DFT results

When Ba on Hf's site in monoclinic HfO2 (P21/c) (in its lowest form at each charge) is calculated with DD-r2SCAN (remark: not checked against measurements), the lowest principal value of the elastic dipole (positive if it expands the crystal) (charge -2, Fermi level at the valence band top) is 16.8 eV, the middle principal value of the elastic dipole (positive if it expands the crystal) (charge -2, Fermi level at the valence band top) is 27.6 eV and the highest principal value of the elastic dipole (positive if it expands the crystal) (charge -2, Fermi level at the valence band top) is 38.8 eV. When a vacancy of Si next to interstitial H in diamond cubic Si (Fd-3m) (in its lowest form at each charge) is calculated with hybrid DFT (HSE06) (remark: the spin is unsure), the lowest principal value of the elastic dipole (positive if it expands the crystal) (charge -1, Fermi level at the valence band top) is -7.4 eV, the middle principal value of the elastic dipole (positive if it expands the crystal) (charge -1, Fermi level at the valence band top) is -7.4 eV and the highest principal value of the elastic dipole (positive if it expands the crystal) (charge -1, Fermi level at the valence band top) is 0.7 eV. When Li on Zn's site next to interstitial H in InGaZnO4 (P2/m) (with its cations ordered, in its lowest form at each charge) is calculated with DD-r2SCAN (remark: not checked against measurements), the lowest principal value of the elastic dipole (positive if it expands the crystal) (charge 0) is -3.8 eV, the middle principal value of the elastic dipole (positive if it expands the crystal) (charge 0) is -0.8 eV and the highest principal value of the elastic dipole (positive if it expands the crystal) (charge 0) is 3.0 eV. We ran DD-r2SCAN on a vacancy–H defect pair (V_C–H_i) in 4H-silicon carbide (ground-state configuration in each charge state) (remark: not checked against measurements) and found that its lowest principal value of the elastic dipole (positive if it expands the crystal) (charge +3, Fermi level at the valence band top) is -1.6 eV, its middle principal value of the elastic dipole (positive if it expands the crystal) (charge +3, Fermi level at the valence band top) is 7.2 eV and its highest principal value of the elastic dipole (positive if it expands the crystal) (charge +3, Fermi level at the valence band top) is 9.1 eV. When O on N's site next to a vacancy of Al in wurtzite AlN (P63mc) (in its lowest form at each charge) is calculated with DD-r2SCAN (remark: not checked against measurements), the lowest principal value of the elastic dipole (positive if it expands the crystal) (charge -1, Fermi level at the valence band top) is -3.5 eV, the middle principal value of the elastic dipole (positive if it expands the crystal) (charge -1, Fermi level at the valence band top) is 5.8 eV and the highest principal value of the elastic dipole (positive if it expands the crystal) (charge -1, Fermi level at the valence band top) is 10.3 eV. We ran DFT (r2SCAN) on a Rh atom occupying a Si lattice site in β-silicon nitride (ground-state configuration in each charge state) (remark: not checked against measurements) and found that its lowest principal value of the elastic dipole (positive if it expands the crystal) (charge +1, Fermi level at the valence band top) is 4.7 eV, its middle principal value of the elastic dipole (positive if it expands the crystal) (charge +1, Fermi level at the valence band top) is 11.7 eV and its highest principal value of the elastic dipole (positive if it expands the crystal) (charge +1, Fermi level at the valence band top) is 11.8 eV. When Au in an interstitial position in beta-gallium(III) oxide (C2/m) (at the global minimum of its migration energy profile) is calculated with DFT-PBEsol (remark: not checked against measurements), the lowest principal value of the elastic dipole (positive if it expands the crystal) (charge +1, Fermi level at the valence band top) is 14.6 eV, the middle principal value of the elastic dipole (positive if it expands the crystal) (charge +1, Fermi level at the valence band top) is 20.4 eV and the highest principal value of the elastic dipole (positive if it expands the crystal) (charge +1, Fermi level at the valence band top) is 23.6 eV. We ran DD-r2SCAN on a vacancy–H defect pair (V_O–H_i) in HZO (Pc) (ordered alloy, ground-state structure in each charge state) (remark: not checked against measurements) and found that its lowest principal value of the elastic dipole (positive if it expands the crystal) (charge -1, Fermi level at the valence band top) is -3.2 eV, its middle principal value of the elastic dipole (positive if it expands the crystal) (charge -1, Fermi level at the valence band top) is -1.1 eV and its highest principal value of the elastic dipole (positive if it expands the crystal) (charge -1, Fermi level at the valence band top) is 8.8 eV.